First-principles data

According to r²SCAN+rVV10, ordered Sn0.2Ge0.8Se0.2Te0.8 in Cm has an a of 7.239 angstrom, a unit-cell edge length b of 4.177 angstrom, a c-axis length of 18.25 angstrom, a theoretical density of 6.062 g/cm^3, a ⟨dNN⟩ of 2.814 angstrom and a conventional unit-cell parameter β of 97.55 °.

At the AM05 level, calcium dihydride in Fm-3m (at 4.5 GPa) (remark: without LO-TO splitting) shows a highest-frequency Γ mode without LO–TO splitting of 996 cm-1.

According to PET-MAD-S 1.6 (machine-learned potential), B1 Cl1 N2 Na4 in P4/mmm has a lowest zone-center optical phonon frequency (negative if imaginary) of 94.25 cm-1.

At the GGA-PBEsol level, MgZn3Te4 in P63mc (on the lattice of Zn3CdTe4) shows a directional harmonic mean hole mass ⟨1/mh*⟩⁻¹ of 0.268 mₑ.